Compound & Symmetry & Theory & ε″ (interband, 0.5 eV) & ε″ (interband, 0.75 eV) & ε″ (interband, 1 eV) & ε″ (interband, 1.25 eV) & ε″ (interband, 1.5 eV) & ε″ (interband, 2 eV) \\
\hline
TiNb11 & Cmmm & r²SCAN & 99 & 28 & 18 & 16 & 15 & 16 \\
La2CuSn3 & Fmmm & r²SCAN & 21 & 20 & 27 & 28 & 32 & 16 \\
In2SnTe2 & C2/m & r2SCAN+rVV10 & 13 & 18 & 31 & 36 & 39 & 35 \\
RhIr3 & Cmmm & r²SCAN & 90 & 67 & 49 & 40 & 37 & 36 \\